DFT results

compound	space group	method	result
RaBe3O4	P-62c, No. 190	r2SCAN	mean atoms-in-molecules (AIM) basin volume for Ra 25.4 Å^3; mean atoms-in-molecules (AIM) basin volume for Be 1.5 Å^3; mean atoms-in-molecules (AIM) basin volume for O 14.9 Å^3
YRhPdGe2	P4/nmm, No. 129	r2SCAN	shear modulus G 41.5 GPa; Young's modulus of elasticity 113 GPa; Poisson's ratio 0.36; density ρ 8.24 g cm⁻³; modulus of hydrostatic compression 139 GPa; universal anisotropy index A^U 0.48
Na2PuHfS4	P2/m	HSE06	calculated E_g 0.00 eV
Ag2V3TeS6	Amm2, No. 38	r2SCAN	principal component of the electric field gradient at the silver site -9.83 ×10²¹ V/m²; quadrupole asymmetry parameter for silver 0.31; principal component of the electric field gradient at the tellurium site 81.3 ×10²¹ V/m²; quadrupole asymmetry parameter for tellurium 0.02
TiNi5P	P4/mmm, No. 123	r2SCAN	d_NN(Ni–P) 2.23 Å; d_NN(Ti–Ni) 2.55 Å
Au7Al	Fm-3m, No. 225	r2SCAN	d_NN(Au–Al) 2.90 Å; nearest-neighbour Au–Au distance 2.90 Å
Zr6GaAl	P-6m2	r2SCAN	shear modulus G 46.2 GPa; Young's modulus of elasticity 120 GPa; Poisson's ratio 0.30; density ρ 6.40 g cm⁻³; modulus of hydrostatic compression 102 GPa; universal anisotropy index A^U 0.36
Na4Ce3PuS8	R-3m, No. 166	r2SCAN	largest sphere-integrated spin magnetic moment 4.74 μ_B